Computed values

crystal & symmetry & case & theory & remark & segregation energy from the bulk (charge state -1) to the dislocation core (charge state 0), Fermi level at mid-gap, sign chosen so that positive means attraction [eV] & binding energy to the dislocation in charge state +1 (positive = attractive) [eV] & binding energy to the dislocation in charge state 0 (positive = attractive) [eV] & binding energy to the dislocation in charge state -1 (positive = attractive) [eV] \\
\hline
SiC & P6_3mc, no. 186 & In_Si at the Si core of the vacancy-type Frank partial dislocation, 4H polytype, b = 1/4[0001], line direction ⟨11-20⟩, fault plane (0001), lowest-energy core found, one defect every 12.3 Å along the line & r2SCAN meta-GGA & this method missed its lab check in Si; the clean core has a lower form, which was corrected for & 2.08 & 4.13 & 3.16 & 1.87 \\